{"formula": "Ca16Zr9Ta7O41N7", "sg": "P1, #1", "xc": "r²SCAN", "mass per unit volume [g cm⁻³]": 5.70, "energy relative to the most stable decomposition products [meV/atom]": 47, "cohesion energy [eV atom⁻¹]": 6.77}
{"formula": "Cu2Te3", "sg": "C2/m, #12", "xc": "HSE06", "mass per unit volume [g cm⁻³]": 7.07, "energy relative to the most stable decomposition products [meV/atom]": 85}
{"formula": "Sc2SeS2", "sg": "Immm", "xc": "r2SCAN+rVV10", "mass per unit volume [g cm⁻³]": 3.43, "energy relative to the most stable decomposition products [meV/atom]": 16, "cohesion energy [eV atom⁻¹]": 5.56}
{"formula": "Ca4Bi6O13", "sg": "Amm2", "xc": "r²SCAN", "mass per unit volume [g cm⁻³]": 7.19, "energy relative to the most stable decomposition products [meV/atom]": 4, "cohesion energy [eV atom⁻¹]": 4.55}